First-principles data

Pt4Si (P4/nmm) was studied in HSEsol, where its calculated E_gap equals 0.00 eV.
Within rVV10, an atomically thin sheet of HMnCl3 (P-1) (1 layer thick) (remark: not the ground state) is found to have a conduction band minimum below the vacuum level of 4.44 eV.
Within DFT (r2SCAN), the neutral Vac_Zn defect (12-fold site) in ScZn2 (P63/mmc) (36-site supercell, μ_Zn at the Zn-rich limit) is found to have an E_f of 1.66 eV.
Within optB88-vdW, the neutral Vac_N defect (site 1 of 5) in Ga2Al3N5 (R3m) (40-atom supercell, referenced to the pure elements) (remark: doubtful: it includes the strain energy of another functional's geometry) is found to have an E_f of 3.83 eV.
Ta7Ge (Fmmm) was studied in DFT (PBEsol), where its volume per atom equals 17.4 Å³/atom.
Within DFT (r2SCAN), Y4MnGe8 (Pmm2) is found to have a D(E) averaged from about 0.4 eV below to about 0.4 eV above EF of 0.393 states/eV per atom, a spin polarisation of the electronic states near the Fermi level of -18.60 % and a maximum site-projected spin moment of 3.445 μB.
Within r²SCAN+D3(BJ)-ATM, the As_Te defect in SbTeBr (C2/m) (1-in-12 replacement) is found to have a calculated max. energy gap near EF of 0.900 eV and a calculated energy of the lowest unoccupied state relative to the highest occupied state of 0.000 eV.
A film with its surfaces parallel to the (10-10) planes of Co2Ni2Cu (film thickness ~8 Å, plane indexed on the ordered lattice) was studied in DFT (r2SCAN), where its WF equals 4.30 eV.
Within DFT (r2SCAN), the (1 0 0) face of SrAu2Zn2 (P4/nmm) (slab thickness = 9.0 Å) (remark: doubtful: the k-mesh, or the interpolation on it, may be too coarse) is found to have a D(E) averaged from about 0.2 eV below to about 0.2 eV above EF of 0.409 states/eV per atom.
Within DFT (r2SCAN), Ta2TiSiC4 (P3m1) is found to have a D(E) averaged from about 0.4 eV below to about 0.4 eV above EF of 0.373 states/eV per atom.
Within DFT (r2SCAN), the (010) surface of In2MnNiO6 (P21/c) (8.0 Å film) is found to have a magnetization M of 0.50 μB/atom.
Nb8Ru (I4/mmm) was studied in DFT (PBEsol), where its D(E) averaged from about 0.4 eV below to about 0.4 eV above EF equals 0.962 states/eV per atom.
Within PBEsol+SOC, the Zr_Pu defect (next to 6 B, 2 Pu and 12 Rh) in Pu2Ir3Rh3B4 (P6/mmm) (1-in-4 replacement) is found to have a D(E) averaged from about 0.4 eV below to about 0.4 eV above EF of 0.861 states/eV per atom, a total spin magnetic moment of the cell of 13.69 μB, a maximum site-projected spin moment of 4.453 μB and a largest absolute orbital contribution to an atom's magnetic moment of 3.199 μB.
An atomically thin sheet of ScInS3 was studied in OFR2, where its ionization energy equals 6.41 eV.
W3GaAl3Ge2 (C2) was studied in PET-OMat-S (machine-learned potential) (remark: without LO-TO splitting), where its top zone-centre optical mode equals 363 cm⁻¹.
Within rVV10, TiMoS2Se2 (P3m1) is found to have a D(E) averaged from about 0.4 eV below to about 0.4 eV above EF of 0.324 states/eV per atom.